{"formula": "Ir self-diffusion along the Σ11 (113)[1-10] symmetric tilt grain boundary in fcc Ir", "xc": "DFT (PBEsol)", "remark": "the same calculation in r2SCAN missed its lab check", "vacancy formation energy of Ir [eV]": 1.67, "Ir self-interstitial formation energy [eV]": 6.27}